Formula, Space group, Case, Functional, Remark, Result
gas-phase dissociation AlMe2(iPr) → AlMe(iPr) + CH3, -, -, r²SCAN-D4//ωB97X-D3(BJ), not checked against measurements, "bond strength (BDE, 0 K) 3.24 eV"
"atomic Cl adsorbed on chlorinated rutile TiO2(110), with 2.6 terminal Cl and 2.6 bridging Cl per nm²", -, coverage 0.87 per nm², ωB97M-V//r²SCAN+rVV10, not checked against measurements; depends on the slab's thickness; a bond of the surface opens, ΔE_ads (negative means binding) -0.96 eV; ΔE_ads relative to ½ Cl₂(g) 0.29 eV
oxygen vacancy in a TaN(001)/m-HfO₂(001)/TaN(001) electrode stack, -, "in monoclinic HfO₂, 4.4 Å from the outermost electrode layer at interface 1, site with 3 Hf nearest neighbours, areal density 7.5×10¹³ cm⁻²", LAK, one site in one model; not checked against measurements, "E^f at EF of the metal electrode, vs. O₂ molecules 6.67 eV; ΔE_scav for O from this site to an interstitial position in the bulk-like part of the electrode (< 0 favourable) 4.54 eV; O scavenging energy with this site's O substituting at an already empty N site in the electrode (negative = energy gain) 4.48 eV; interface segregation energy of O from this site, nearer interface (negative if favourable) 0.44 eV"
neutral Si atom interacting with a neutral Xe atom in vacuum, -, "lowest electronic state obtained, classical binary collision, repulsive part of the potential only, xenon on silicon at rest, incident energy in the lab frame", scalar-relativistic r²SCAN, not checked against measurements, nuclear stopping cross section per target atom at a projectile energy of 567 eV 764 eV Å²; nuclear stopping cross section per target atom at a projectile energy of 1702 eV 1290 eV Å²; nuclear stopping cross section per target atom at a projectile energy of 5675 eV 2130 eV Å²; nuclear stopping cross section per target atom at a projectile energy of 17025 eV 3000 eV Å²
fluorine-passivated wurtzite ZnO(101̄0) with 11.9 fluorine atoms per nm², -, "top Zn atom (originally bonded to 4 F and 1 O) carrying 1 SCH3 (the surface has 1 F fewer), surface unit cell of 1.34 nm²", r²SCAN+rVV10, "the surface is metastable, as it has a lower form", "net Bader charge on the Zn atom 1.27 e; total ligand charge from Bader analysis -0.32 e; outward relaxation of the Zn atom 0.08 Å; minimum Zn-surface bond length 1.97 Å; Nb(Zn–surface), remaining 3"
bare (0001) face of ruthenium, -, "HfCl4 adsorbed on a full inhibitor layer of butanoic acid (bound by nPrCOOH → C4H7O2* + ½ H2; 6.3 per nm²), 1.57 nm² periodic slab, gas held at 10 Pa", transition-state theory on optB88-vdW//r²SCAN+rVV10, not checked against measurements; with estimated vibrations, "lg θeq for molecular adsorption at 250 °C, with no reactions considered -9.1"
adsorbed H₂S on bare Cu(100), -, "molecular adsorption, coverage 0.99 nm⁻²", RPBE, the same calculation in r2SCAN+rVV10 missed its lab check, ΔE_ads (negative means binding) -0.11 eV
Si, Fd-3m, "ordered alloy with Be on 1 of 16 Si sites, neutral Si15Be cell of symmetry F-43m, in shear on (111) along [11-2], other stresses relaxed", HSE06 on r²SCAN geometries, on a coarse k-mesh that may miss the band edges, "Eg at the highest stress reached in r2SCAN (highest filled to lowest empty state, 0 if the impurity supplies carriers) 0.00 eV"